compound & symmetry & method & result \\
\hline
Na₂PuSbSe₄ & P2/m & r²SCAN+rVV10 & magnetisation 0.28 T \\
Y₃ScZn₂ & P4/mmm & r2SCAN & magnetisation 0.18 T; spin polarisation at Fermi level 39 % \\
Ba₂Rh₃O₉ & I23 & r2SCAN & magnetisation 0.28 T; spin polarisation at Fermi level -100 % \\
Pt₂CoAl & I4/mmm & r2SCAN & magnetisation 0.46 T; spin polarisation at Fermi level -9 % \\
LaFe12B6 & R-3m & r2SCAN & magnetisation 1.48 T; spin polarisation at Fermi level -33 % \\
YVOSe₂ & C2/m & r2SCAN & magnetisation 0.26 T; spin polarisation at Fermi level 49 % \\
La₂GdMg₃Rh₂Pt & Amm2 & r2SCAN & magnetisation 0.43 T; spin polarisation at Fermi level 5 % \\
Pt₂MnGe & Cmcm & r2SCAN & magnetisation 0.80 T; spin polarisation at Fermi level 25 % \\
Rb₂NiI₅ & I4mm & r²SCAN+U+rVV10 & magnetisation 0.035 T; spin polarisation at Fermi level 94 % \\
Mg₆GaO₈ & Fm-3m & r2SCAN & magnetisation 0.079 T; spin polarisation at Fermi level -100 % \\
PbPaVO₅ & C2/c & r2SCAN & magnetisation 0.18 T \\
CoNi₂Ga₃ & P4/mmm & r2SCAN & magnetisation 0.17 T; spin polarisation at Fermi level -2 % \\